Simulation summary

We ran r2SCAN+rVV10 on H2 adsorbed on a full inhibitor layer of acetic acid (bound by AcOH → C2H3O2* + ½ H2; 5.2 per nm²) on bare c-TaN(100) (distorted) (cell footprint 1.54 nm²) (remark: the ideal slab's distortion is peculiar to this cell) and found that its shortest distance from the molecule's H to the surface's O is 2.65 Å and its net Bader charge of the adsorbed molecule is 0.00 e.

When H2 adsorbed on Cu2O(100) with 5.6 bridging OH per nm² (a model of copper's native oxide), carrying the product of Ru(C6H6)(chd) → C12H13Ru* + H* (by C-H scission, and then H2O leaves to the gas, taking the surface's OH with it) (cell footprint 1.43 nm²) is calculated with r2SCAN+rVV10 (remark: the precursor's own reaction is doubtful), the shortest distance from the molecule's H to the surface's O is 2.51 Å and the net Bader charge of the adsorbed molecule is 0.00 e.

When H2 adsorbed on amorphous MoO3 with 4.1 OH per nm² (a model of molybdenum's native oxide), carrying the product of O-H* + Ru(EtCp)(dmpd) → O-Ru(EtCp)* + Hdmpd (1.46 nm² cell) is calculated with r2SCAN+rVV10 (remark: one patch of a glass that a learned potential made; the precursor's own reaction is doubtful), the shortest distance from the molecule's H to the surface's O is 2.83 Å and the net Bader charge of the adsorbed molecule is 0.01 e.

When H2 adsorbed on AlN(0001), with NH2 on three in four of the top Al atoms and NH3 on the rest, carrying the product of Mo(cht)(CO)3 → Mo(cht)(CO)2* + CO (cell footprint 1.00 nm²) is calculated with r2SCAN+rVV10 (remark: the polar slab has an unscreened field), the shortest distance from the molecule's H to the surface's O is 2.85 Å and the net Bader charge of the adsorbed molecule is 0.00 e.

When H2 adsorbed on a full inhibitor layer of trimethoxy(propyl)silane (bound by Si(nPr)(OMe)3 + H* → SiC5H13O2* + CH4O; 1.8 per nm²) on TiN(111), with a full layer of O in the places of the next N, and H on one O in three (1.62 nm² cell) is calculated with r2SCAN+rVV10, the shortest distance from the molecule's H to the surface's O is 2.58 Å and the net Bader charge of the adsorbed molecule is 0.00 e.